Simulation summary

At the DFT (LDA) level, a 2D sheet of CuB2C8N8 shows an electron affinity of 8.10 eV.
At the r2SCAN+SOC level, the (100) surface of CaAu2Al (space group Pnma, No. 62) (slab thickness = 3.7 Å) (remark: doubtful: it includes the strain energy of another functional's geometry) shows a surface energy of 1.04 J/m².
According to HSE12s, a neutral Pd vacancy defect in Pd6BiO8 (space group Fm-3m, No. 225) (30 atoms per supercell) has a density of states within about 0.4 eV of the Fermi level of 0.010 states/eV per atom.
According to GAM, B on the C site (site 5 of 6) in TiMo3Si2C6 (space group P3m1, No. 156) (sublattice concentration 1/24) (remark: doubtful: it includes the strain energy of another functional's geometry) has a substitution energy of 0.40 eV.
According to N12, Ga on the Ni site in Ti2Pt2NiCuAl2 (space group P-4m2, No. 115) (sublattice concentration 1/4) has a density of states within about 0.4 eV of the Fermi level of 0.549 states/eV per atom.
At the DFT-PBEsol level, the (0001) surface of TaRh3 (space group P6_3/mmc, No. 194) (slab thickness = 6.6 Å) shows a work function of 5.11 eV.
According to DFT-r2SCAN, the (0001) surface of ZrTi6Ge4 (space group R-3m, No. 166) (slab thickness = 21.1 Å) has a calculated band gap of 0.00 eV.
According to rMS-RPBEl, the (110) surface of Mg5ZnGa4 (space group P4/mmm) (9.3 Å film) has a calculated band gap of 0.00 eV.
At the DFT-r2SCAN level, Pd3Ni3GeSi2 (space group P-62m, No. 189) shows a volume of 12.8 Å³ per atom.
According to DFT-PBEsol, CaNi2In2 (space group I4/mmm, No. 139) has a volume of 19.3 Å³ per atom.
According to LDA+U, Ta substituting for Nb in NbVO5 (space group Pnma) (1 in 4) has a calculated widest gap near the Fermi level of 2.064 eV and a calculated gap between filled and empty levels of 2.064 eV.
According to DFT-HSE06, a neutral Xe interstitial defect in SrPdGe3 (space group I4mm, No. 107) (25-atom simulation cell, with respect to the elemental phases) (remark: doubtful: it includes the strain energy of another functional's geometry) has a formation energy of 7.57 eV.
At the MACE-MPA-0 (machine-learned potential) level, SrCrNiP2 (space group I-4m2, No. 119) shows a volume of 17.8 Å³ per atom.
According to DFT-PBEsol, a neutral Ge vacancy defect in LaPt6Ge3Si (space group P-6m2, No. 187) (33-atom simulation cell, with respect to the elemental phases) has a formation energy of 1.52 eV.
According to DFT (LDA), Ba2GaAl4Si3 (space group P-4m2) (remark: doubtful) has a density of states within about 0.4 eV of the Fermi level of 0.348 states/eV per atom.
At the DFT (LDA) level, Ag on the Pt site in Mg4PtSi2 (space group R-3m, No. 166) (sublattice concentration 1/4) shows a density of states within about 0.4 eV of the Fermi level of 0.330 states/eV per atom.